First-principles data

low-density a-InGaZnO4 (ρ = 5.24 g/cm³), O atom (bonded to 2 In and 2 Zn; 3.00 Å from the defect) at interstitial H (charge -1; as H on metal; nearest metals Zn at 1.6 Å, Zn at 2.6 Å, Ga at 2.7 Å, Zn at 3.1 Å and In at 3.1 Å) by HSE06 on r2SCAN geometries (remark: such values missed their lab check; a learned potential made the glass; usually not the lowest form at this charge) => ¹⁷O quadrupolar coupling constant C_Q -2.48 MHz